First-principles data

optB86b-vdW predicts that 2H-MoSe2 has a barrier to sliding of 2.80 meV/Å² and a barrier to sliding, at the harder gap if there are two of 2.80 meV/Å².
r2SCAN+rVV10 gives ZrSnSi2Se6 (space group P312) a barrier to sliding of 1.63 meV/Å² and a barrier to sliding, at the harder gap if there are two of 1.63 meV/Å².
r2SCAN+rVV10 predicts that orthorhombic RhH3 (space group Cmcm, No. 63) has a barrier to sliding of 0.36 meV/Å² and a barrier to sliding, at the harder gap if there are two of 0.36 meV/Å².
r2SCAN+rVV10 predicts that hexagonal InSiPS (space group P63mc, No. 186) has a barrier to sliding of 1.67 meV/Å² and a barrier to sliding, at the harder gap if there are two of 1.67 meV/Å².
r2SCAN+D4 gives rhombohedral SiTe2 (space group R-3m, No. 166) a barrier to sliding of 1.72 meV/Å² and a barrier to sliding, at the harder gap if there are two of 1.72 meV/Å².